Simulation summary

compound & system & method & remark & result \\
\hline
Si(100)-2×1 surface saturated with H–Si–Si–NH2 dimers, all oriented the same way within a row & C atom (bonded to 3 H and Al; one of 3 alike) of intact adsorbed AlMe3, adsorbed at a surface density of 0.85 × 10¹⁴ per cm² & r2SCAN+rVV10 & - & d(C–H) 1.10 Å; d(C–Al) 1.99 Å; height above the topmost non-hydrogen atom of the adsorbate-free surface 1.3 Å \\
clean bixbyite In2O3(111) surface & C atom (bonded to 2 H, O and C) of intact adsorbed EtOH, adsorbed at a surface density of 0.56 × 10¹⁴ per cm² & r2SCAN+rVV10 & - & d(C–H) 1.09 Å; d(C–O) 1.44 Å; length of the C–C bond 1.51 Å; height above the topmost non-hydrogen atom of the adsorbate-free surface 2.2 Å \\
uncovered (111) face of copper & C atom (bonded to H, O and 2 C) of intact adsorbed AlMe2(OiPr), adsorbed at a surface density of 0.67 × 10¹⁴ per cm² & r2SCAN+rVV10 & - & d(C–H) 1.10 Å; d(C–O) 1.43 Å; length of the C–C bond 1.51 Å; height above the topmost non-hydrogen atom of the adsorbate-free surface 3.3 Å \\
aminated monoclinic HfO2(001) (bridging NH2: 3.8 nm⁻², bridging OH: 3.8 nm⁻²) & C atom (in CHO2; bonded to H and 2 O) of reacted HCOOH (split into CHO2 (on Hf) and H (on N)), adsorbed at a surface density of 0.95 × 10¹⁴ per cm² & r2SCAN+rVV10 & the surface is metastable, as it has a lower form; other products may be lower & d(C–H) 1.10 Å; min. C-O bond distance 1.23 Å; length of the longest carbon–oxygen bond 1.29 Å; height above the topmost non-hydrogen atom of the adsorbate-free surface 0.8 Å \\
H-covered Ge(100)-p(2×1) with all dimers doubly occupied (one H per dimer Ge) & C atom (in C2H6Ga; bonded to 3 H and Ga; one of 2 alike) of reacted GaMe3 (split into C2H6Ga (on Ge) and CH3 (on Ge)), adsorbed at a surface density of 0.78 × 10¹⁴ per cm² & r2SCAN+rVV10 & other products may be lower & d(C–H) 1.09 Å; d(C–Ga) 1.96 Å; height above the topmost non-hydrogen atom of the adsorbate-free surface 3.5 Å \\